First-principles data

According to ωB97M-V/SMD//B3LYP-D4 with no outer waters, [Ce(C$_{4}$H$_{4}$O$_{4}$)(H$_{2}$O)$_{8}$]⁺ dissolved in water (capped square antiprismatic, doublet, ligand bound by 1 carboxyl O; ligand, in any protonation state: succinate) has a Ce–O(carboxyl) Wiberg bond index of 0.44, a lowest Wiberg index between cerium and an aqua ligand of 0.27 and a maximum Ce–OH₂ Wiberg bond index of 0.30.